First-principles data

BaNbS3 [P6_3/mmc, no. 194] by PBEsol -> formation energy -1.56 eV/atom
TlInGeCl3I3 [R3m, no. 160] by r2SCAN (remark: doubtful: it includes the strain energy of another functional's geometry) -> formation energy -0.76 eV/atom
InAlNSb [P3m1, no. 156] by r²SCAN+D3(BJ) (remark: doubtful: it includes the strain energy of another functional's geometry) -> formation energy -0.11 eV/atom
ordered HfTe0.5Se1.5 [P-3m1, no. 164], niobium incorporated on the hafnium sublattice (next to 4 Se and 2 Te), 12.5% Nb substitution by r²SCAN+D3(BJ) -> density of states within about 0.4 eV of the Fermi level 0.192 states/eV per atom
LaFeO3 [Pm-3m] by r2SCAN (remark: doubtful) -> longitudinal speed of sound in a polycrystal 6.175 km/s, transverse speed of sound in a polycrystal 3.491 km/s, elastic Debye temperature 509.1 K
ordered Ta0.5Nb0.5C [P4/mmm, no. 123] by PBE -> bulk modulus 313 GPa
W (tungsten) [Im-3m, no. 229], (111)-oriented surface, 15.6-Å-thick slab by RPBE -> work function 4.01 eV; vs experiment: work function 4.49 eV (bcc, (111) face, mean of 11 values, field emission)
Si2As3PO14 [P1, no. 1] by MACE-MPA-0 (machine-learned potential) -> shear modulus (Hill average) 73.34 GPa, Young's modulus (Hill average) 183.6 GPa, highest zone-centre vibration of the computed cell 1064 cm⁻¹, energy of mixing from SiP2O7 and SiAs2O7 in the P21/c structure 5.116 meV/atom, Poisson's ratio (Hill average) 0.252, longitudinal speed of sound in a polycrystal 7.358 km/s
FeNiSi4 [R-3m, no. 166], (11-20)-oriented surface, 5.7-Å-thick slab by PBE (remark: doubtful) -> work function 4.79 eV
Hf2Ti2VN5 [Imm2, no. 44] by PBEsol -> net magnetic moment 0.03 μB/atom
CSi2 [P3m1, no. 156], (11-20)-oriented surface, 9.6-Å-thick slab by PBEsol -> mean distance to the nearest neighbour 1.937 Å, distance between the film's outermost nuclei 9.225 Å, shortest distance between two atoms 1.785 Å
AuBeSb [Cmc21], Hg substituting for Au, 1 in 8 by LDA -> density of states within about 0.4 eV of the Fermi level 0.209 states/eV per atom